First-principles data

[OFR2] HfTaW₂Si₂ (Fmm2), (110) face, d_slab = 8.7 Å: density of states within about 0.2 eV of the Fermi level = 0.786 states/eV per atom
[v2-sregTM] Ti₂MoAl₃ (Cmmm), (100) face, d_slab = 8.1 Å: density of states within about 0.2 eV of the Fermi level = 0.594 states/eV per atom
[HSE12s] MgScAu₂ (Fm-3m): density of states within about 0.2 eV of the Fermi level = 0.418 states/eV per atom, mean Fermi velocity = 8.934 10⁵ m/s
[r2SCAN+D3(BJ)+SOC] SrMgPt₂Sn (I-4m2), (100) face, d_slab = 6.5 Å: density of states within about 0.2 eV of the Fermi level = 0.505 states/eV per atom